Calculated properties

Q: What does r2SCAN+U give for BiMn2O2(PO4) in Pnma?
A: The atomic volume is 13.2 Å3/atom.

Task: estimate the r2SCAN+D4 result for Ge3As2Te6 in R-3m.
Answer: theoretical band gap 0.23 eV